Crystal, Space group, Case, Method, Computed E_g^dir [eV], lab value
Ga₂Tl₂SeTe₃, #42, "+1.5% strain along [100], no Poisson relaxation", DFT (LDA), 0.155, -
4H-SnS2, P63mc, -1.6% biaxial strain in the (0001) plane, GW (G0W0 from PBE), 2.255, "unstrained SnS2 (CdI2 type (C6), P-3m1): smallest direct gap = 2.88 eV (direct transition, optical absorption)"